clean Cu(111) surface, intact adsorbed SiH4, surface coverage 1.14 nm⁻² | r²SCAN on r²SCAN+rVV10 geometries | work function with the adsorbate: 4.59 eV